Simulation summary

crystal	symmetry	system	functional	remark	surface formation energy [J/m2]
La2ZnSiN4	I-4	(101) surface	r2SCAN meta-GGA	perhaps lowered by a distortion	0.93